Computed values

compound & symmetry & method & mean nearest-neighbour (NN) distance of cobalt for a coordination number of 6 [angstrom] \\
\hline
Ca4MnCoTa2O12 & #2 & r2SCAN & 2.065 \\